Simulation summary

When gaseous Si2H5Cl⁺ (doublet, cation of: chlorodisilane) is calculated with ωB97X-D3(BJ), the SiH3 group charge (Hirshfeld) is 0.47 e, the SiH2 group charge (Hirshfeld) is 0.47 e, the net atomic charge of chlorine in the Hirshfeld scheme is 0.06 e, the Hirshfeld spin on the SiH3 unit is 0.47, the Hirshfeld spin on the SiH2 unit is 0.40 and the Cl Hirshfeld spin population is 0.13. When gaseous Si2H5Cl (name: chlorodisilane) is calculated with ωB97X-D3(BJ), the SiH3 group charge (Hirshfeld) is 0.02 e, the SiH2 group charge (Hirshfeld) is 0.11 e and the net atomic charge of chlorine in the Hirshfeld scheme is -0.13 e.